{"formula": "monoclinic HfO2(010) between TiN(001) electrodes with 7.5 more O per nm²", "case": "added O atom (bonded to 4 Ti at 2.01 to 2.31 Å; 0.3 Å into the electrode from the electrode's outer plane) at O on N's site (0.3 Å into the electrode from the electrode's outer plane) in a stack", "xc": "PBEsol ΔSCF on r2SCAN geometries", "remark": "atoms' shifts narrowly missed their lab check; one small model of the interface; the shift's zero is unsure by a few tenths of an eV; includes this model's interface dipole", "ΔEB(O 1s) with respect to the mean EB 3 to 5.5 Å from the metal in monoclinic HfO2(010) without the defect [eV]": -0.41, "initial-state contribution to the O 1s core-level shift relative to the average line 3 to 5.5 Å from the metal in defect-free monoclinic HfO2(010) [eV]": 0.62, "final-state contribution to the O 1s core-level shift relative to the average line 3 to 5.5 Å from the metal in defect-free monoclinic HfO2(010) [eV]": -1.03}
{"formula": "amorphous HfO2 film on amorphous SiO2", "case": "added O atom (bonded to 1 Si at 1.62 Å and 1 Hf at 1.97 Å with an angle of 149°; 0.7 Å into the amorphous SiO2 from the interface) at interstitial O (charge 0; 0.7 Å into the amorphous SiO2 from the interface) in a stack", "xc": "PBEsol ΔSCF on HSE06 geometries", "remark": "atoms' shifts narrowly missed their lab check; one small model of the interface; includes a wider rearrangement of the stack; atoms move off their sites; includes this model's interface dipole", "O 1s chemical shift from the average binding energy in the bulk-like region of the amorphous HfO2 in the absence of the defect [eV]": 0.55, "oxygen 1s chemical shift excluding final-state screening, referred to the average photoemission line inside the amorphous HfO2 film without the defect [eV]": -0.07, "final-state relaxation component of the oxygen 1s photoemission shift from the average line inside the amorphous HfO2 before the defect is introduced [eV]": 0.62}
{"formula": "amorphous In-Ga-Zn oxide (In:Ga:Zn = 5:1:6)", "case": "O atom (neighbours Zn at 1.90 Å (which has 4 O), Zn at 1.90 Å (4 O), Zn at 2.00 Å (4 O), Zn at 2.05 Å (4 O)), defect-free, quenched sample 6", "xc": "LAK ΔSCF on r2SCAN geometries", "remark": "not checked against measurements; a learned potential made the glass", "O 1s XPS binding energy shift vs. the mean over O atoms in the defect-free film [eV]": 0.02}
{"formula": "amorphous indium gallium zinc oxide with an atomic ratio of In:Ga:Zn = 2:3:1", "case": "O atom (neighbours Ga at 1.84 Å (which has 4 O), Ga at 1.86 Å (4 O), In at 2.14 Å (5 O); 2.4 Å from the defect) at interstitial H (charge -1; as H on metal; nearest metals Ga at 1.9 Å, In at 1.9 Å, Ga at 3.0 Å, Ga at 3.2 Å and Ga at 3.3 Å)", "xc": "HSE06 ΔSCF on r2SCAN geometries", "remark": "not checked against measurements; a learned potential made the glass; usually not the lowest form at this charge; without the cell's charged background, about 0.2 eV higher per unit of positive charge", "O 1s XPS binding energy shift vs. the mean over O atoms in the defect-free film [eV]": -0.34}
{"formula": "amorphous In-Zn mixed oxide with a molar In-to-Zn ratio of 2:1", "case": "O atom (neighbours Zn at 1.98 Å (which has 4 O), In at 2.09 Å (4 O), In at 2.18 Å (6 O), In at 2.23 Å (6 O); 3.18 Å from the defect) at an O vacancy holding one H (charge +1; as H on metal; the missing O was bonded to 3 In and 1 Zn; nearest metals In at 2.1 Å, Zn at 2.4 Å, In at 2.6 Å, In at 2.7 Å and In at 3.0 Å)", "xc": "r2SCAN ΔSCF", "remark": "not checked against measurements; a learned potential made the glass; includes a lasting rearrangement of the glass; without the cell's charged background, about 0.2 eV higher per unit of positive charge", "O 1s XPS binding energy shift vs. the mean over O atoms in the defect-free film [eV]": 0.54}
{"formula": "amorphous Ga-Zn mixed oxide with a molar Ga-to-Zn ratio of 1:1", "case": "O atom (neighbours Ga at 1.81 Å (which has 4 O), Zn at 1.85 Å (4 O), Zn at 1.91 Å (4 O)), melt-quench model no. 8, without defects", "xc": "HSE06 ΔSCF on r2SCAN geometries", "remark": "not checked against measurements; a learned potential made the glass", "O 1s XPS binding energy shift vs. the mean over O atoms in the defect-free film [eV]": -0.34}
{"formula": "aminated monoclinic HfO2(001), with 3.8 bridging NH2 and 3.8 bridging OH per nm²", "case": "O atom (in ClMoO2; bonded to Mo) of the adsorbed product of the step N-H* + MoO2Cl2 → N-MoO2Cl* + HCl, coverage 0.95 per nm²", "xc": "PBEsol ΔSCF on r2SCAN+rVV10 geometries", "remark": "its lab check passed, but had no case like this; the surface is metastable, as it has a lower form; the product may have lower forms", "XPS chemical shift of O 1s from the substrate component [eV]": 0.57}
{"formula": "clean, distorted cubic TaN(100) surface", "case": "O atom (bonded to C, and to Ta of the surface) of intact adsorbed CF3COOH, surface concentration Γ = 0.65 nm⁻²", "xc": "r2SCAN ΔSCF on r2SCAN+rVV10 geometries", "remark": "not checked against measurements; the thin slab distorts; the surface is metastable, as it has a lower form; the slab is probably too thin, so it may be 0.4 eV off", "O 1s binding energy shift relative to O bonded to C in gas-phase CF3COOH (work function of the adsorbate-free surface added) [eV]": -4.99, "O 1s BE shift, initial-state part (adsorbate-free surface WF added, reference: O bonded to C in gas-phase CF3COOH) [eV]": -1.50, "electronic relaxation part of the work-function-corrected oxygen 1s XPS shift vs. O attached to C in CF3COOH vapour (Φ of the adsorbate-free surface added) [eV]": -3.49}
{"formula": "bare, unpassivated (110) RuAl", "case": "O atom (bonded to C, and to Ru of the surface; one of 2 alike) of intact adsorbed dicobalt hexacarbonyl tert-butylacetylene, surface concentration Γ = 1.00 nm⁻²", "xc": "PBEsol ΔSCF on r2SCAN+rVV10 geometries", "remark": "not checked against measurements; partly dissociated, with a bond stretched by over 18%; at best metastable, as a reacted form is lower", "ΔEB(O 1s) + Φ(adsorbate-free surface), relative to gaseous Co2(CO)6(HC≡CtBu), O bonded to C [eV]": -3.78}
{"formula": "amorphous Al2O3 film on amorphous In3GaZn2O8", "case": "O atom (bonded to 3 Al at 1.79 to 1.92 Å; 2.7 Å from the defect's centre; 5.4 Å into the amorphous Al2O3 from the other interface) at an O vacancy with added F (charge +1; 5.1 Å into the amorphous Al2O3 from the interface) in a stack", "xc": "HSE06 ΔSCF", "remark": "atoms' shifts narrowly missed their lab check; one small model of the interface", "O 1s chemical shift from the average binding energy in the bulk-like region of the amorphous Al2O3 in the absence of the defect [eV]": 0.87}
{"formula": "amorphous HfO2 film on amorphous In2O3", "case": "O atom (bonded to 2 Hf at 2.02 to 2.06 Å and 1 In at 2.04 Å; 3.1 Å from the defect's centre; 1.2 Å into the amorphous HfO2 from the interface) at interstitial H (charge +1; 1.0 Å into the amorphous In2O3 from the interface) in a stack", "xc": "HSE06 ΔSCF", "remark": "atoms' shifts narrowly missed their lab check; one small model of the interface", "ΔBE (O 1s, same atom, with defect minus without) [eV]": 0.42}
{"formula": "amorphous Ga2O3", "case": "O atom (neighbours Ga at 1.90 Å (which has 4 O), Ga at 1.93 Å (4 O), Ga at 1.96 Å (5 O); 2.3 Å from the defect) at an O vacancy holding one H (charge +1; as H on metal; the missing O was bonded to 3 Ga; nearest metals Ga at 1.9 Å, Ga at 1.9 Å, Ga at 2.2 Å, Ga at 3.2 Å and Ga at 3.4 Å)", "xc": "HSE06 ΔSCF on r2SCAN geometries", "remark": "not checked against measurements; a learned potential made the glass; without the cell's charged background, about 0.2 eV higher per unit of positive charge", "O 1s XPS binding energy shift vs. the mean over O atoms in the defect-free film [eV]": 0.45}
{"formula": "bare C54-TiSi2(001)", "case": "O atom (in C6MoO5; bonded to C; one of 4 alike) of reacted Mo(CO)6 (split into C6MoO5 (on Si and Ti) and O (on Si and Ti)), coverage 0.64 per nm²", "xc": "RPBE ΔSCF on r2SCAN+rVV10 geometries", "remark": "not checked against measurements; the thin slab distorts; the surface is metastable, as it has a lower form; other products may be lower", "O 1s XPS chemical shift (work function of the adsorbate-free surface added) from O bound to C in gas-phase molybdenum hexacarbonyl [eV]": -3.45}
{"formula": "amorphous indium gallium zinc oxide with an atomic ratio of In:Ga:Zn = 10:1:1", "case": "O atom (neighbours Zn at 1.86 Å (which has 3 O), In at 2.12 Å (4 O), In at 2.15 Å (6 O); 2.6 Å from the defect) at an O vacancy with one H 2.6 Å away (charge -1; as H on metal; the missing O was bonded to 3 In; the metals nearest to the vacant site are In at 1.9 Å, In at 2.2 Å, In at 2.3 Å, In at 2.9 Å and Zn at 3.2 Å)", "xc": "HSE06 ΔSCF on r2SCAN geometries", "remark": "not checked against measurements; a learned potential made the glass; it may ionize in a larger cell; metals trap two of the electrons, and in HSE06 such forms are almost never as stable as charge +1; without the cell's charged background, about 0.2 eV higher per unit of positive charge", "O 1s XPS binding energy shift vs. the mean over O atoms in the defect-free film [eV]": -0.71}
{"formula": "amorphous HfO2 sandwiched between Ti3AlC(001) electrodes", "case": "O atom (bonded to 1 Ti at 2.01 Å and 2 Hf at 2.02 to 2.16 Å; 2.8 Å from the defect's centre; 2.2 Å into the amorphous HfO2 from the electrode's outer plane) at C on O's site (0.4 Å outside the electrode's outer plane) in a stack", "xc": "r2SCAN ΔSCF", "remark": "atoms' shifts narrowly missed their lab check; one small model of the interface; includes a wider rearrangement of the stack; atoms move off their sites; the stack's own moments are left out", "ΔBE (O 1s, same atom, with defect minus without) [eV]": -0.43}
{"formula": "amorphous Al2O3 film on amorphous SiO2", "case": "O atom (bonded to 1 H at 0.96 Å and 1 Si at 1.61 Å with an angle of 117°; bonded to the added H; 1.8 Å into the amorphous SiO2 from the interface) at interstitial H (charge +1; 2.3 Å into the amorphous SiO2 from the interface) in a stack", "xc": "HSE06 ΔSCF", "remark": "atoms' shifts narrowly missed their lab check; one small model of the interface; includes a wider rearrangement of the stack; includes this model's interface dipole", "O 1s chemical shift from the average binding energy in the bulk-like region of the amorphous Al2O3 in the absence of the defect [eV]": 0.93}